According to r2SCAN meta-GGA, CaB6O10 in P21/c (at 600 K) has a lattice thermal conductivity κ_L of 1.8 W/m-K, a lattice thermal conductivity κ_l in the absence of isotopic disorder of 1.9 W/m-K, a κ_L at 100 nm grain size of 1.8 W/m-K, a lattice thermal diffusivity of 0.58 mm²/s, a C_V per unit volume of 3.17 MJ/(m³ K) and a heat-capacity-weighted anharmonic linewidth (% of frequency) of 5.0.
According to r2SCAN meta-GGA, tetragonal lithium metaborate (at 300 K) has a κ_L along a of 35 W/m-K, a LTC along the b-axis of 35 W/m-K and a lattice thermal conductivity along [001] of 38 W/m-K.
According to r2SCAN meta-GGA, orthorhombic MnCoGe (at 600 K) (remark: metallic, and in good metals electrons carry most of the heat; by PBEsol, their part is 22 W/(m K) at 300 K; the lattice part leaves out scattering by electrons, so may be too high) has a κ_L along a of 2.4 W/m-K, a LTC along the b-axis of 3.1 W/m-K and a lattice thermal conductivity along [001] of 3.3 W/m-K.
According to r2SCAN+U, F6 Fe1 Na1 Sr1 in P2₁2₁2₁ (at 300 K) has a lattice thermal conductivity κ_L of 0.84 W/m-K, a lattice thermal conductivity κ_l in the absence of isotopic disorder of 0.84 W/m-K, a κ_L at 100 nm grain size of 0.81 W/m-K, a lattice thermal diffusivity of 0.34 mm²/s, a C_V per unit volume of 2.49 MJ/(m³ K) and a heat-capacity-weighted anharmonic linewidth (% of frequency) of 7.7.
According to r2SCAN meta-GGA, Gd3SbO3 in C2/m (at 600 K) has a κ_L along a of 1.2 W/m-K, a LTC along the b-axis of 1.9 W/m-K and a lattice thermal conductivity along [001] of 1.1 W/m-K.
At the r2SCAN meta-GGA level, Cr1 O8 P2 in C2/c (at 300 K) shows a κ_L along a of 8.8 W/m-K, a LTC along the b-axis of 5.7 W/m-K and a lattice thermal conductivity along [001] of 3.8 W/m-K.
According to r2SCAN meta-GGA, F1 Ga1 O1 in P4₁2₁2 (at 300 K) has a lattice thermal conductivity κ_L of 9.9 W/m-K, a lattice thermal conductivity κ_l in the absence of isotopic disorder of 10 W/m-K, a κ_L at 100 nm grain size of 6.7 W/m-K, a lattice thermal diffusivity of 3.5 mm²/s, a C_V per unit volume of 2.86 MJ/(m³ K) and a heat-capacity-weighted anharmonic linewidth (% of frequency) of 1.8.
At the r2SCAN meta-GGA level, Na3SbO4 in P2/c (at 600 K) shows a lattice thermal conductivity κ_L of 1.8 W/m-K, a lattice thermal conductivity κ_l in the absence of isotopic disorder of 1.8 W/m-K, a κ_L at 100 nm grain size of 1.6 W/m-K, a lattice thermal diffusivity of 0.56 mm²/s, a C_V per unit volume of 3.21 MJ/(m³ K) and a heat-capacity-weighted anharmonic linewidth (% of frequency) of 7.6.
According to r2SCAN meta-GGA, O3 Sn1 Ta1 in C2 (at 600 K) has a lattice thermal conductivity κ_L of 1.7 W/m-K, a lattice thermal conductivity κ_l in the absence of isotopic disorder of 1.7 W/m-K, a κ_L at 100 nm grain size of 1.5 W/m-K, a lattice thermal diffusivity of 0.75 mm²/s, a C_V per unit volume of 2.31 MJ/(m³ K) and a heat-capacity-weighted anharmonic linewidth (% of frequency) of 7.1.
According to r2SCAN meta-GGA, Zn2PdF6 in P-31m (at 300 K) has a κ_L along a of 6.7 W/m-K, a LTC along the b-axis of 6.7 W/m-K and a lattice thermal conductivity along [001] of 5.7 W/m-K.
According to r2SCAN meta-GGA, Mg2 O3 Zn1 in Cc (at 300 K) has a lattice thermal conductivity κ_L of 27 W/m-K, a lattice thermal conductivity κ_l in the absence of isotopic disorder of 29 W/m-K, a κ_L at 100 nm grain size of 14 W/m-K, a lattice thermal diffusivity of 10 mm²/s, a C_V per unit volume of 2.62 MJ/(m³ K) and a heat-capacity-weighted anharmonic linewidth (% of frequency) of 0.68.
At the r2SCAN meta-GGA level, alpha-Na3PO4 in P-421c (at 300 K) shows a κ_L along a of 1.0 W/m-K, a LTC along the b-axis of 1.0 W/m-K and a lattice thermal conductivity along [001] of 1.0 W/m-K.